When cubic CsPbBr3 (space group Pm-3m) is calculated with DD-RSH-CAM with spin-orbit coupling, the theoretical VBM–CBM gap is 1.53 eV.
When Hg3Ag2I8 (space group P-42m, No. 111) is calculated with HSE06, the theoretical VBM–CBM gap is 2.29 eV.
We ran r2SCAN on Pd3AgS4 (space group Pm-3n, No. 223) and found that its theoretical VBM–CBM gap is 0.00 eV.
We ran HSE06 on AgLuOSe (space group Ibca, No. 73) and found that its theoretical VBM–CBM gap is 2.49 eV.
We ran HSE06 on MgAl2Te4 (space group I-4) and found that its theoretical VBM–CBM gap is 3.00 eV.
When BiBe2Ni4Te (space group P4/nmm, No. 129) is calculated with r²SCAN+rVV10, the theoretical VBM–CBM gap is 0.00 eV.
When La2Pt7 (space group R-3m) (no spin) is calculated with r2SCAN, the theoretical VBM–CBM gap is 0.00 eV.
We ran HSE06 on NaAg3O2 (space group Ibam) and found that its theoretical VBM–CBM gap is 1.79 eV.
We ran HSE06 on scheelite-type YAsO4 and found that its theoretical VBM–CBM gap is 6.14 eV.
We ran DD-RSH-CAM with spin-orbit coupling on CaCsCl3 (space group I4/mcm, No. 140) and found that its theoretical VBM–CBM gap is 8.95 eV.
We ran HSE06 on BaBiO4B (space group C2/m, No. 12) and found that its theoretical VBM–CBM gap is 4.69 eV.
When corundum-type Nb2Mg4O9 is calculated with r2SCAN, the theoretical VBM–CBM gap is 4.16 eV.